Computed values

With MACE-MPA-0 (machine-learned potential), we obtain for a neutral missing silicon atom (v<sub>Si</sub>) (site 2 of 2) in monoclinic LaThPt<sub>4</sub>Si<sub>4</sub> (C2/m) (supercell size: 30 atoms, reference: pure elements) a formation energy of 1.95 eV.
With PET-OMAD-S (machine-learned potential), we obtain for a neutral Mo vacancy in W2Mo (Cmmm) (24-atom cell, W-rich) a formation energy of 3.39 eV.
Calculations on a neutral missing hafnium atom (v<sub>Hf</sub>) (next to 12 Fe, 1 Hf and 3 Mo) in monoclinic Hf<sub>3</sub>MoFe<sub>8</sub> (Cm) (supercell size: 36 atoms, reference: pure elements) with SevenNet-l3i5 (machine-learned potential) yield a formation energy of 3.69 eV.
With DFT-PBEsol, we obtain for a neutral missing yttrium atom (v<sub>Y</sub>) in monoclinic CaY<sub>2</sub>Cu<sub>2</sub>Al<sub>7</sub> (C2/m) (supercell size: 36 atoms, reference: pure elements) a formation energy of 2.84 eV.
With rVV10, we obtain for a neutral hydrogen interstitial (H<sub>i</sub>) in monoclinic TiSn<sub>2</sub>PtS<sub>8</sub> (P2/m) (supercell size: 24 atoms, reference: pure elements) a formation energy of -0.01 eV.
Calculations on a neutral missing yttrium atom (v<sub>Y</sub>) (site 5 of 5) in tetragonal LaY<sub>14</sub>Zr (P4/mmm) (supercell size: 32 atoms, reference: pure elements) with DFT (LDA) (remark: doubtful: it includes the strain energy of another functional's geometry) yield a formation energy of 2.29 eV.
With SevenNet-l3i5 (machine-learned potential), we obtain for a neutral missing zinc atom (v<sub>Zn</sub>) (9-fold site) in hexagonal Ni<sub>2</sub>Zn<sub>3</sub>Sn<sub>2</sub> (P6<sub>3</sub>/mmc) (supercell size: 42 atoms, reference: pure elements) a formation energy of 1.01 eV.
Calculations on a neutral niobium-on-aluminum antisite (Nb<sub>Al</sub>) (site 6 of 6) in monoclinic ordered Ta<sub>0.25</sub>Nb<sub>0.75</sub>Al<sub>3</sub> (P2/m) (supercell size: 32 atoms, reference: pure elements) with BEEF-vdW (remark: doubtful: it includes the strain energy of another functional's geometry) yield a formation energy of 1.32 eV.
Calculations on a neutral missing aluminum atom (v<sub>Al</sub>) in tetragonal Ru<sub>3</sub>NiAl<sub>4</sub> (I4/mmm) (supercell size: 32 atoms, reference: pure elements) with PET-OMat-S (machine-learned potential) yield a formation energy of 3.93 eV.
With r2SCAN+D3(BJ), we obtain for a neutral missing sulfur atom (v<sub>S</sub>) (site 1 of 2) in monoclinic Mg<sub>3</sub>S<sub>2</sub>Se (Cc) (supercell size: 72 atoms, reference: pure elements) (remark: doubtful: it includes the strain energy of another functional's geometry) a formation energy of 5.06 eV.
Calculations on a neutral carbon-on-nitrogen antisite (C<sub>N</sub>) in trigonal Ta<sub>6</sub>CN<sub>2</sub> (P-3m1) (supercell size: 36 atoms, reference: pure elements) with DFT-HSE06 (remark: doubtful: it includes the strain energy of another functional's geometry) yield a formation energy of 0.16 eV.
With DFT-PBEsol, we obtain for a neutral O vacancy (site 5 of 5) in V2O5 (Cc) (28-atom cell, V-rich) a formation energy of -1.29 eV.
With DFT-r2SCAN, we obtain for a neutral Ga interstitial in YAu3Ga2 (P-1) (24-atom cell, from the pure elements) (remark: doubtful: it includes the strain energy of another functional's geometry) a formation energy of 0.98 eV.
Calculations on a neutral germanium-on-selenium antisite (Ge<sub>Se</sub>) (site 1 of 8) in monoclinic ordered Sn<sub>0.5</sub>Ge<sub>0.5</sub>Se (Cm) (supercell size: 48 atoms, reference: pure elements) with DFT (LDA) (remark: doubtful: it includes the strain energy of another functional's geometry) yield a formation energy of 1.66 eV.
With PBEsol+D3, we obtain for a neutral missing arsenic atom (v<sub>As</sub>) (site 1 of 3) in monoclinic GaAl<sub>5</sub>As<sub>4</sub>Sb<sub>2</sub> (P2) (supercell size: 24 atoms, reference: pure elements) (remark: doubtful: it includes the strain energy of another functional's geometry) a formation energy of 3.65 eV.
With SOGGA11, we obtain for a neutral O vacancy (site 5 of 5) in Fe2B2O5 (P-1) (36-atom cell, from the pure elements) (remark: doubtful: it includes the strain energy of another functional's geometry) a formation energy of 4.62 eV.